formula & space group & functional & modulus of rigidity [GPa] & modulus of elasticity in tension [GPa] \\
\hline
ZrInCuS$_3$ & Cmcm, orthorhombic & r2SCAN & 24 & 60 \\